Simulation summary

DFT-PBEsol gives Ni on Au's site at the 1/2⟨110⟩ edge dislocation in Au [Fm-3m] (Burgers vector 1/2⟨110⟩, line along ⟨112⟩, glide plane (111), one defect per 10.0 Å of line) a Ni nearest-neighbour distance at the dislocation core of 2.65 Å, a net charge of Ni at the dislocation core from Löwdin population analysis of 0.16 e, a lowest-energy site to core center distance of 5.6 Å and an excess Voronoi volume of the lowest-energy site, evaluated in the undecorated dislocation core of -1.3 %.